[r2SCAN+rVV10] trigonal Rb2HfF6 in P-3m1: density ρ = 5.17 g/cm³, energy above the lowest-energy combination of other phases = 6 meV per atom, cohesive energy per atom = 5.26 eV per atom
[r²SCAN] RbFeScF6 in I-4m2: V/N = 15 A^3/atom